First-principles data

compound, space group, case, method, remark, result
polar orthorhombic (Pca21) Hf0.5Zr0.5O2 with Sc on 6.25% of the cation sites and compensating vacancies on 1.56% of the O sites, -, "(001) film at -2% biaxial strain, one quasi-random Hf15Zr15Sc2O63 cell", r2SCAN+rVV10, -, effective coordination number of Sc 6.3; mean bond length of Sc 2.119 Å; effective coordination number of Hf 6.7; mean bond length of Hf 2.113 Å; effective coordination number of Zr 6.7; mean bond length of Zr 2.126 Å
low-density amorphous InGaZnO4 (5.24 g/cm³), -, "In atom (bonded to 5 O; 3.97 Å from the defect) at an O vacancy holding one H (charge -1; as H on metal; the missing O was bonded to 2 In and 2 Zn; nearest metals Zn at 2.1 Å, In at 2.2 Å, In at 2.3 Å, Zn at 2.3 Å and Ga at 3.4 Å)", HSE06 on r2SCAN geometries, "such values missed their lab check, which had only other elements; a learned potential made the glass; it may ionize in a larger cell; metals trap two of the electrons, and in HSE06 such forms are almost never as stable as charge +1", quadrupole coupling C_Q of ¹¹⁵In -278 MHz
reaction Rh(cod)Cp(g) + 1/2 CH3CH(CH3)OH(g) → Rh(s) + cod(g) + CpH(g) + 1/2 CH3C(CH3)O(g), -, "cod: 1,5-cyclooctadiene", optB88-vdW//rev-vdW-DF2, "this method missed its lab check, putting depositions too far uphill", electronic reaction energy 0.52 eV; reaction free energy with each gas at 1 bar (200 °C) -0.51 eV; reaction free energy with each gas at 1 bar (300 °C) -0.71 eV; reaction free energy with each gas at 1 bar (400 °C) -0.90 eV
N dangling bond (backed by three Si) near the interface of Si3N4 on Si(111), -, "5.2 Å into the amorphous Si3N4 from interface 1, total charge 0, reaction: N• + H2 → N-H + H", HISS + transition-state theory with a kT/h prefactor, one path at one site in one model; not checked against measurements, log10 of the zero-point-corrected reverse rate per second (at 125 °C) 6.1; log10 of the zero-point-corrected reverse rate per second (at 400 °C) 9.1
Si-terminated PtSi(011) surface with one Si atom at 5.1 Å depth replaced by N, -, "lattice constants ordered b < a < c, nitrogen displaced from the site upon relaxation", RPBE on rescaled rev-vdW-DF2 geometries, "the same calculation in rev-vdW-DF2 missed its lab check on pure metals; a whole plane shifted sideways, so it may depend on the slab's size", "substitution energy (N taken from gaseous NH3 minus 3/2 H2, Si returned to solid Si) 3.57 eV"
the gas-phase reaction MoO2(Me-amd)2 + NH3 → MoO2(NH2)(Me-amd) + HMe-amd, -, "Me-amd: N,N'-dimethylacetamidinato", ωB97M(2)//PBE0-D3(BJ), not checked against measurements, reaction enthalpy at 298 K 55.4 kJ/mol
a 2-atom Ta cluster on monolayer 1T-HfS2, -, "lowest form found, unreacted with the surface", HSE06+D3(BJ)//r2SCAN+rVV10, the same calculation in r2SCAN+rVV10 missed its lab check; rests on an intact structure that is metastable against reacting with the surface; the program warned about an electronic state, binding energy per atom against isolated adatoms (positive if bound) -0.51 eV; energy to detach one atom as an isolated adatom -1.03 eV; binding energy per atom against free atoms (positive if bound) 4.69 eV
tantalum aluminum carbide Ta2AlC, "P63/mmc, #194", Cu at an interstitial site (Cu(i)), r²SCAN, -, magnetic moment of Cu 0.0 μB; relaxation volume 7.9 Å³; shortest Cu-Al distance 2.21 Å; shortest Cu-Ta distance 2.80 Å
SiH2 adsorbed at the bare (0001) face of α-Al2O3, -, associative (non-dissociative) adsorption at 0.73 nm⁻², r2SCAN+rVV10, "at best metastable, as a reacted form is lower in r2SCAN+rVV10", shortest bond from adsorbate Si to surface Al 2.32 Å; shortest bond from adsorbate Si to surface O 1.81 Å; largest change in Si-H bond length on adsorption -0.037 Å
BMe3 adsorbed on bare Ir(111), -, associative (non-dissociative) adsorption at 0.98 nm⁻², vdW-DF2, "the same calculation in r2SCAN+rVV10 missed its lab check; at best metastable, as a reacted form is lower in r2SCAN+rVV10", adsorption energy (negative if bound) -0.38 eV
Mo(100) substrate with a pseudomorphic Ta coating, -, 2-layer film, r2SCAN+rVV10, the slab's magnetism may be an artefact, work function 4.40 eV; shortest distance from the first layer to substrate Mo 2.75 Å; Bader charge per atom of the first layer 0.38 e; magnitude of the top layer's Hirshfeld spin moment per atom 0.01 μB; top layer's d-band centre relative to the Fermi level 0.66 eV
bare Si(001)(2×1) in a four-dimer periodic model, -, "reaction Si2H6(g) → SiH3* + SiH3* (dissociative adsorption; the two halves go to facing atoms of two dimer rows) at whichever two nearby dimer atoms give the lowest path (bare Si and bare Si), 1.18 nm² surface cell", HSE06-D3(BJ)//r2SCAN+rVV10, not checked against measurements, "adsorption energy before reaction (negative if bound) -0.83 eV; reaction energy (from the separated reactants to the product, at the best site found) -2.74 eV"
H2S on θ-TaN(0001) capped by one full layer of NH standing in for the next N layer, -, associative (non-dissociative) adsorption at 1.12 nm⁻², r2SCAN+rVV10, an idealized termination, net Bader charge on the adsorbate -0.02 e; work function change on adsorption 0.46 eV
Sr-substituted polar orthorhombic HfO2 with Sr on 3.12% of cation sites and 1.56% of the O sites vacant to compensate it, -, "(001) layer under equibiaxial strain of -2%, one Hf31SrO63 special quasi-random cell, domain-wall-free polarization reversal through the tetragonal phase", r2SCAN+rVV10, the tetragonal structure is distorted, volume per cation site (at the transition state) 32.48 Å³; calculated band gap (at the transition state) 4.67 eV
reaction dmpd* → CH3C(CH2)CHC(CH2)CH2* + H* on Ru(10-15), -, "dmpd: 2,4-dimethylpentadienyl", RPBE//rev-vdW-DF2, -, activation barrier from the adsorbed reactant 0.90 eV
hydrogenated amorphous silicon carbonitride (SiCN:H) with 39% H (modelled as Si36N22C28H54), -, "reaction Si-H + H2O → Si-OH + H2 of one molecule with one Si-H bond, at one 1.49 Å bond picked as typical, with the attacked Si bonded to 1 H and 3 C, and the leaving H to 1 Si", PBE0-D3(BJ) on r2SCAN+rVV10 geometries, the same calculation in r2SCAN+rVV10 missed its lab check on reaction energies; the glass is a bond-switching model, "reaction energy (from the free gas and the empty glass, with the by-product removed to the gas, negative if favourable) -0.89 eV"
gaseous PbI2, -, name: lead diiodide, ωB97X-D3(BJ), -, Hirshfeld charge on the Pb atom 0.43 e; Hirshfeld charge on each I atom -0.22 e
electron-attachment-induced fragmentation of vapor-phase SiBr4 into SiBr3⁻ and neutral Br, -, -, PBE0-D3(BJ)//ωB97X-D3(BJ), not checked against measurements, thermochemical threshold energy at 0 K 0.69 eV
added K atom in a-Ti42C17N41, -, "inserted into the largest voids, then relaxed, average over sites", r²SCAN, a learned potential made the glass, Bader charge of K (at the easiest hop's saddle) 0.70 e; Bader volume of K (at the easiest hop's saddle) 14.8 Å³; magnetic moment of K (at the easiest hop's saddle) 0.0 μB; distance from K to its nearest atom (at the easiest hop's saddle) 2.37 Å
breaking of the Si-N bond of the SiN_x model cluster Si(NH2)3-NHSi(NH2)3 by the HF/H3O⁺ pair in water, -, "reactants plus 3 explicit H2O, preformed etchant complex conc. 1 M, associative mechanism", ωB97M-V/C-PCM//B3LYP-D4, "this method missed its lab check; probably overstates the barrier, as another protonated group would leave first; ωB97M-V's Si-N barriers are far below those from measured etch rates", "Gibbs energy barrier at 25 °C (largest rise from the reactants or any minimum reached first) 59.3 kJ/mol; log10 of the Eyring rate per bond in s⁻¹ (25 °C, 1 mol/L of preassociated etchant) 2.4"
Si vacancy with added H near the interface of SiO2 on Si(001) (model 3), -, "d_int = 3.4 Å (in Si, from interface #1)", HSE06, one site in one model; this method missed its lab check, isotropic Si-29 hyperfine coupling of the atom with the most spin (charge state 0) -298.8 MHz
elementary step RhCl3* → RhCl2* + Cl* on the Si-terminated (011) surface of MnP-type RhSi (axes b < a < c), -, -, rev-vdW-DF2, this method puts whole depositions too far uphill, reaction energy (each species adsorbed separately) -0.86 eV
tungsten atom replacing hafnium in a free-standing 1T-HfSe2 monolayer, -, -, rev-vdW-DF2, not checked against measurements, formation energy when neutral (from bcc W and hcp Hf) 4.06 eV
gaseous NFBr⁻, -, "triplet, in loosely held pieces, anion of: bromofluoronitrogen", B2GP-PLYP-D3(BJ)//ωB97X-D3(BJ), -, electronic energy of the singlet relative to the triplet 0.35 eV
clean RuAl(110), -, "C atom (bonded to 3 H and N) of intact adsorbed HNEtMe, 1.00 nm⁻² coverage", PBEsol ΔSCF on r2SCAN+rVV10 geometries, not checked against measurements, "core-level C 1s binding-energy shift (relative to C bonded to 3 H and N in gaseous HNEtMe, after adding the adsorbate-free surface's work function) -0.82 eV"
amorphous gallium-zinc oxide (1:1 Ga:Zn), -, "O atom (bonded to 2 Ga and 1 Zn; 3.08 Å from the defect) at an O vacancy (charge 0; the missing O was bonded to 2 Ga and 2 Zn; nearest metals Zn at 1.7 Å, Ga at 1.8 Å, Ga at 1.8 Å, Zn at 2.6 Å and Zn at 3.1 Å)", HSE06 on r2SCAN geometries, such values missed their lab check; a learned potential made the glass, quadrupole coupling C_Q of ¹⁷O 5.21 MHz
beta-Si3N4, P63/m, "C on Si's site next to C on Si's site, charge -2, Cs symmetry, local vibrational mode: the 3rd highest of 3 found about its light atoms, in a phonon gap", r²SCAN, "its lab check passed, but had no case like this; further local modes may be missing; may lie within the host's longitudinal optical band", isotope shift of the harmonic wavenumber (¹³C in place of ¹²C at both of the defect's C) -6.6 cm-1
neutral Si atom interacting with a neutral Fe atom in vacuum, -, "lowest-lying state found, measured from the free-atom dissociation limit", scalar-relativistic Hartree-Fock, not checked against measurements, interaction energy (0.2 Å apart) 7006.0 eV; interaction energy (0.25 Å apart) 4484.4 eV; interaction energy (0.3 Å apart) 2941.5 eV; interaction energy (0.35 Å apart) 1985.7 eV; interaction energy (0.4 Å apart) 1390.5 eV; interaction energy (0.45 Å apart) 1006.2 eV
gas-phase reaction Cu3I3 → 3 CuI, -, -, r2SCAN+rVV10//PBE0-D3(BJ), not checked against measurements, dissociation enthalpy at 298 K 573.7 kJ/mol
zinc-blende Si0.5Ge0.5, -, "vacancy on the Si sublattice (V(Si)), an ordered alloy, charge -1, spin 3/2, about Td symmetry, nucleus: Ge with 4 Si at 2.40 to 2.41 Å, 4.07 Å from the atom with the most spin, mean of 12 alike", PBEsol on HSE06 geometries, the isotropic part lacks core polarization, isotropic ⁷³Ge hyperfine coupling a -2.63 MHz; axial ⁷³Ge hyperfine coupling b (A∥ = a + 2b) -0.57 MHz
amorphous 1:3:2 indium-gallium-zinc oxide, -, "O atom (bonded to 1 In and 2 Ga at 1.85 to 2.17 Å), non-defective cell, melt-quench realization 1", HSE06 on r2SCAN geometries, such values missed their lab check; a learned potential made the glass, quadrupole coupling C_Q of ¹⁷O 5.22 MHz
gallium arsenide GaAs, -, "Na at an interstitial site (Na(i)), μ_i = μ_i(pure element) for every species", r2SCAN with HSE06 band edges, a lower state may be missing; not checked against measurements, formation energy with Fermi level in mid gap 0.62 eV; most stable charge with Fermi level in mid gap 1 e